DFT results

Crystal, Space group, System, Theory, Mean outward relaxation of the nearest neighbours around the defect [Å], Largest displacement of a host atom [Å]
hexagonal gallium mononitride, -, "neutral Ga-site vacancy, 36-atom simulation cell", DFT (PBEsol), 0.184, 0.210
monoclinic Al3Ga2As5, "Cm, No. 8", "neutral antisite As on the Ga sublattice (site 2 of 2), 30-atom simulation cell", r2SCAN meta-GGA, 0.139, 0.197
trigonal Al4TeSeS2, "P3m1, No. 156", "neutral Al-site vacancy (site 4 of 4), 32-atom simulation cell", PBE+D3(BJ), -0.247, 1.728
HfZr3CN3, Pmmm, "neutral N-on-C antisite, 32-atom cell", r2SCAN meta-GGA, 0.017, 0.018
rhombohedral calcium nitride bromide (Ca2NBr), "R-3m, No. 166", "neutral Ca-site vacancy, (0001) biaxial strain ε = +2.25% (indexed on the ordered crystal's axes), 28 atoms per cell", DFT (PBEsol), 0.251, 0.252
rhombohedral AlInO3, "R32, No. 155", "neutral O-site vacancy (2-fold site), 40-atom simulation cell", DFT (PBE), 0.285, 0.286
trigonal SnGe7, "P3m1, No. 156", "neutral antisite Sn on the Ge sublattice (site 3 of 7), 32-atom simulation cell", DFT (PBEsol), 0.108, 0.139
orthorhombic Nb2TaBaO6, "Amm2, No. 38", "neutral O-site vacancy (next to 2 Nb and 2 Ta), 30-atom simulation cell", DFT-LDA, 0.021, 0.455
In4AsPO10, P1, "neutral In vacancy (site 4 of 4), 32-atom cell", DFT (PBE), 0.103, 1.123
triclinic Ti5Hf2N7, "P-1, No. 2", "neutral N-site vacancy (site 4 of 4), 28-atom simulation cell", r2SCAN meta-GGA, 0.069, 0.088
willemite-II Si3N4, I-43d, "neutral N vacancy, 56-atom cell", DFT (PBEsol), -0.058, 0.100
2H-moly disulfide, -, "neutral antisite Mo on the S sublattice, 24-atom simulation cell", r²SCAN+rVV10, -0.044, 0.070
rhombohedral NaKSb2O6, "R3, No. 146", "neutral Na-site vacancy, 40-atom simulation cell", DFT (PBE), 0.044, 0.291
trigonal Zn3CdO4, "P3m1, No. 156", "neutral antisite Zn on the Cd sublattice, 32-atom simulation cell", DFT-LDA, -0.172, 0.242
hexagonal SnMo2NbS8, "P-6m2, No. 187", "neutral Mo-site vacancy, 36-atom simulation cell", PBE+D3(BJ), 0.187, 0.469
tetragonal GaSc3N4, "P4/mmm, No. 123", "neutral Ga-site vacancy, 32-atom simulation cell", r2SCAN meta-GGA, 0.182, 0.206
Sb2S3, C2/m, "neutral S-on-Sb antisite (3-fold site), 30-atom cell", PBE+D3(BJ), -0.040, 0.377
NbVC2, R-3m, "neutral V vacancy, 28-atom cell", DFT (PBEsol), 0.044, 0.091
rhombohedral ZnMgSe2, "R3m, No. 160", "neutral Se-site vacancy (next to 3 Mg and 1 Zn), 28-atom simulation cell", DFT (PBEsol), -0.374, 0.597
Sc2GaAlN4, R3m, "neutral Sc-on-Ga antisite, 32-atom cell", DFT (PBE), 0.043, 0.060
triclinic Hf8C3N5, "P-1, No. 2", "neutral antisite C on the N sublattice (site 3 of 3), 32-atom simulation cell", r2SCAN meta-GGA, -0.006, 0.035
trigonal CuNi2, "P-3m1, No. 164", "neutral antisite Ni on the Cu sublattice, 27-atom simulation cell", DFT (PBE), -0.010, 0.017
ZnTe, Imm2, "neutral Zn vacancy, under -3% of biaxial strain in the (110) plane, 32-atom cell", DFT (PBE), -0.221, 0.250
α-silver aluminium oxide, -, "neutral Ag-site vacancy, 28-atom simulation cell", r2SCAN meta-GGA, 0.039, 0.048